r2SCAN+rVV10 gives a 6-atom gold cluster supported on bare β-Si3N4(0001) (unreacted with the surface) (remark: this method missed its lab check; the surface is metastable, as it has a lower form; the flat form isn't level) an energy of the heaped or upright form less the flat-lying form of -0.22 eV.
RPBE predicts that a 5-atom W cluster on TiN(111), with a full layer of O in the places of the next N, and H on one O in three (unreacted with the surface) (remark: the same calculation in r2SCAN+rVV10 missed its lab check; rests on an intact structure that is metastable against reacting with the surface; an idealized termination; the flat form isn't level) has an energy of the heaped or upright form less the flat-lying form of -1.91 eV.
r2SCAN+rVV10 gives Sb_6 on 2D hexagonal BN (monolayer) (unreacted with the surface) (remark: this method missed its lab check) an energy of the heaped or upright form less the flat-lying form of -1.91 eV.
HSE06+D3(BJ)//r2SCAN+rVV10 gives a 2-atom Re cluster on bare α-Al2O3(0001) (unreacted with the surface) (remark: the same calculation in r2SCAN+rVV10 missed its lab check; the program warned about an electronic state; the flat form isn't level) an energy of the heaped or upright form less the flat-lying form of 0.81 eV.
rev-vdW-DF2 gives an adsorbed gold cluster of 6 atoms on single-layer WS2 (unreacted with the surface) (remark: the same calculation in r2SCAN+rVV10 missed its lab check; the flat form isn't level) an energy of the heaped or upright form less the flat-lying form of -0.18 eV.
rev-vdW-DF2 predicts that an Ag_4 cluster adsorbed on the α-cristobalite SiO2(101) surface at a coverage of 4.9 single silanols/nm² (unreacted with the surface) (remark: the same calculation in r2SCAN+rVV10 missed its lab check; may include a change of the surface itself) has an energy of the heaped or upright form less the flat-lying form of -0.01 eV.
HSE06+D3(BJ)//r2SCAN+rVV10 gives a 6-atom Au cluster on a free monolayer of MoS2, with one top S in 16 missing (unreacted with the surface) (remark: the same calculation in r2SCAN+rVV10 missed its lab check; only one of the forms has an atom in the vacancy; the flat form isn't level) an energy of the heaped or upright form less the flat-lying form of -1.50 eV.
rev-vdW-DF2 gives a 5-atom Mo cluster on bare monoclinic HfO2(-111) (unreacted with the surface) (remark: the same calculation in r2SCAN+rVV10 missed its lab check) an energy of the heaped or upright form less the flat-lying form of -0.79 eV.